According to r2SCAN+rVV10, SiMe2(NMe2)2 adsorbed on bare α-Al2O3(0001) (not dissociated, surface concentration 0.73E14 cm-2) (remark: not checked against measurements; at best metastable, as a reacted form is lower in r2SCAN+rVV10) has a ΔE_ads (negative means binding) of -2.51 eV.
According to rev-vdW-DF2//r2SCAN+rVV10, ZrCp(NMe2)3 adsorbed on hydroxylated monoclinic HfO2(-111), with 2.3 terminal OH, 2.3 bridging OH and 2.3 H2O per nm² (not dissociated, surface concentration 0.76E14 cm-2) (remark: not checked against measurements) has a ΔE_ads (negative means binding) of -0.82 eV.
At the ωB97M-V//r2SCAN+rVV10 level, GaMe3 adsorbed on α-cristobalite SiO2(101) with 4.9 Si-CH3 per nm² (not dissociated, surface concentration 0.61E14 cm-2) (remark: not checked against measurements) shows a ΔE_ads (negative means binding) of -0.45 eV.
According to r2SCAN+rVV10, W(CO)6 adsorbed on Si(111), with one H on each top Si atom (coverage 0.87 per nm², intact) (remark: not checked against measurements) has a ΔE_ads (negative means binding) of -0.29 eV.
According to r2SCAN+rVV10//rev-vdW-DF2, Al(CH3)2Cl/Mo(111) (remark: the same calculation in rev-vdW-DF2 missed its lab check) has a binding energy to the surface (negative if bound) of -3.78 eV and a formation energy taking Al(s), CH4(g), HCl(g) and H2(g) as the reference states of -3.55 eV.